Calculated properties

PET-MAD-S 1.6 (machine-learned potential) predicts that tetragonal PdCl4 [I4_1md, tetragonal] has a highest zone-centre vibration of the computed cell of 356.1 cm⁻¹.

SevenNet-0 (machine-learned potential) gives trigonal CsKBiF6 [P3m1, trigonal] a highest zone-centre vibration of the computed cell of 440.1 cm⁻¹.

r2SCAN predicts that Ca2VO3 [Immm] (+1.6% uniaxial strain along [010], other dimensions held) has a highest zone-centre vibration of the computed cell of 499.1 cm⁻¹, a largest spin moment on one atom of 2.344 μB, an energy relative to the unstrained cell of 2.639 meV/atom and a uniaxial stress, positive in tension of 4.173 GPa.

PBEsol predicts that monoclinic LaYMo2N6 [Pm, monoclinic] has a highest zone-centre vibration of the computed cell of 930.0 cm⁻¹.

PBEsol gives tetragonal NiPdSi4 [P4/mmm, tetragonal] a highest zone-centre vibration of the computed cell of 397.9 cm⁻¹.

HSE06 gives CsRbInBr5 [Pmmm] a highest zone-centre vibration of the computed cell of 194.9 cm⁻¹.

PET-MAD-S 1.6+D3(BJ) (machine-learned potential) gives monoclinic YBiSe2F2 [Pm, monoclinic] a highest zone-centre vibration of the computed cell of 373.0 cm⁻¹ and an energy of mixing from BiSeF and YSeF in the P3m1 structure of -14.55 meV/atom.

PBEsol predicts that triclinic MgCdZnSe2S [P1, triclinic] has a highest zone-centre vibration of the computed cell of 338.8 cm⁻¹, an energy of mixing from MgCdZnSe3 and MgCdZnS3 in the Cm structure of -0.029 meV/atom and a hole mass (harmonic mean over directions) of 0.361 m_e.

MACE-MPA-0 (machine-learned potential) predicts that monoclinic AlBiTe2 [C2/c, monoclinic] has a highest zone-centre vibration of the computed cell of 266.5 cm⁻¹.

r2SCAN gives W8AlGa3 [Immm] a highest zone-centre vibration of the computed cell of 337.3 cm⁻¹ and an energy of mixing from W2Al and W2Ga in the I4/mmm structure of -0.161 meV/atom.

B3LYP+SOC predicts that tetragonal ordered Mg0.5Hg0.5Se [P-4m2, tetragonal] has a highest zone-centre vibration of the computed cell of 263.4 cm⁻¹.

HSE06 predicts that trigonal BaNb2F6 [P-31m, trigonal] has a highest zone-centre vibration of the computed cell of 514.4 cm⁻¹.

HSE06 gives triclinic In2Ga3AlP2As4 [P1, triclinic] a highest zone-centre vibration of the computed cell of 396.9 cm⁻¹ and an energy of mixing from Ga5AlP2As4 and In5AlP2As4 in the R3 structure of 12.12 meV/atom.

r²SCAN+D3(BJ) gives YGaTe3 [Cmc21] a highest zone-centre vibration of the computed cell of 224.0 cm⁻¹.

MACE-MPA-0 (machine-learned potential) predicts that rhombohedral NaLi2O3 [R32, rhombohedral] has a highest zone-centre vibration of the computed cell of 724.5 cm⁻¹.

r2SCAN gives cubic CoAl2 [Fm-3m, cubic] a highest zone-centre vibration of the computed cell of 340.1 cm⁻¹, a Poisson's ratio (Hill average) of 0.315, a longitudinal speed of sound in a polycrystal of 6.832 km/s, a transverse speed of sound in a polycrystal of 3.548 km/s and an elastic Debye temperature of 482.7 K.

PBEsol gives AlGa2B6 [R-3m] (remark: doubtful) a highest zone-centre vibration of the computed cell of 923.5 cm⁻¹.

PET-OMat-S (machine-learned potential) predicts that NaCeS2 [R-3m] has a highest zone-centre vibration of the computed cell of 241.8 cm⁻¹.

HSE06 predicts that tetragonal Mg2OS [I-42d, tetragonal] has a highest zone-centre vibration of the computed cell of 495.6 cm⁻¹.

MACE-MPA-0 (machine-learned potential) gives monoclinic ZnGePSb [Cm, monoclinic] a highest zone-centre vibration of the computed cell of 335.6 cm⁻¹.

PBEsol predicts that monoclinic AcCuF6 [C2/m, monoclinic] (external pressure of 2.5 GPa) has a highest zone-centre vibration of the computed cell of 567.8 cm⁻¹ and a largest spin moment on one atom of 1.100 μB.

SevenNet-l3i5 (machine-learned potential) predicts that orthorhombic SrIrFeGe2 [F222, orthorhombic] has a highest zone-centre vibration of the computed cell of 248.6 cm⁻¹.

PET-MAD-S 1.6 (machine-learned potential) gives SnSi [Amm2] a highest zone-centre vibration of the computed cell of 437.3 cm⁻¹.

r2SCAN predicts that Na6AsPS8 [Pm] has a highest zone-centre vibration of the computed cell of 549.0 cm⁻¹ and an energy of mixing from Na3AsS4 and Na3PS4 in the Pmn21 structure of 0.255 meV/atom.

r2SCAN predicts that FrRuCl4F2 [P-1] (remark: not the ground state) has a highest zone-centre vibration of the computed cell of 610.9 cm⁻¹ and a largest spin moment on one atom of 1.699 μB.

HSE06 predicts that monoclinic KTlCu4Nb2S8 [Pm, monoclinic] has a highest zone-centre vibration of the computed cell of 455.7 cm⁻¹.

HSE06 predicts that Si3GeS4Se4 [P1] has a highest zone-centre vibration of the computed cell of 534.5 cm⁻¹ and an energy of mixing from GeSSe and SiSSe in the Cc structure of -1.563 meV/atom.

r2SCAN predicts that monoclinic Cs5HBrF3 [Cm, monoclinic] has a highest zone-centre vibration of the computed cell of 611.8 cm⁻¹ and an energy of mixing from Cs5HF4 and Cs5HBr4 in the C2/m structure of 33.52 meV/atom.

PBEsol gives Ca4Ga6O13 [I-43m] a highest zone-centre vibration of the computed cell of 726.3 cm⁻¹.

MACE-MPA-0 (machine-learned potential) predicts that rhombohedral AgAuSrSnCl6 [R3, rhombohedral] has a highest zone-centre vibration of the computed cell of 232.8 cm⁻¹.

PET-OMat-S (machine-learned potential) predicts that monoclinic MgMn2O3 [C2/m, monoclinic] (remark: doubtful) has a highest zone-centre vibration of the computed cell of 507.2 cm⁻¹.

PBEsol predicts that monoclinic FrRbCu2Te2 [C2/m, monoclinic] has a highest zone-centre vibration of the computed cell of 181.3 cm⁻¹.